Computed values

When a Ga atom (bonded to 4 O; 2.62 Å from the defect) (the lower in coupling of 2 such) at interstitial H (charge -1; as H on metal; nearest metals Zn at 1.7 Å, Ga at 1.7 Å, Ga at 2.6 Å, Ga at 2.6 Å and Ga at 3.3 Å) in amorphous GaZnO_x (Ga/Zn = 5/1) is calculated with LAK on r2SCAN geometries (remark: such values missed their lab check; a learned potential made the glass; usually not the lowest form at this charge), the quadrupole coupling C_Q of ⁷¹Ga is -19.6 MHz.

We ran LAK on r2SCAN geometries on a Ga atom (bonded to 5 O; 3.76 Å from the defect) at interstitial H (charge -1; as H on metal; nearest metals Ga at 1.7 Å, Ga at 1.8 Å, Ga at 2.7 Å, Ga at 3.2 Å and Ga at 3.2 Å) in amorphous InGaO_x (In/Ga = 1/5) (remark: such values missed their lab check; a learned potential made the glass; usually not the lowest form at this charge) and found that its quadrupole coupling C_Q of ⁷¹Ga is 10.6 MHz.